First-principles data

Compound	Case	Functional	Remark	¹¹⁵In NMR quadrupolar coupling parameter C_Q [MHz]	Asymmetry η$_Q$ of the quadrupole coupling tensor
amorphous InGaZnO$_4$	In atom (neighbours O at 2.15, 2.18, 2.18, 2.26 and 2.30 Å; H at 1.89 Å; nearest metal Ga at 3.02 Å; 1.89 Å from the defect) at interstitial H (charge -1; as H on metal; nearest metals In at 1.9 Å, In at 1.9 Å, Ga at 2.8 Å, Ga at 2.8 Å and Zn at 3.2 Å)	LAK on r2SCAN geometries	such values missed their lab check, which had only other elements; a learned potential made the glass; usually not the lowest form at this charge; includes a lasting rearrangement of the glass	111	0.02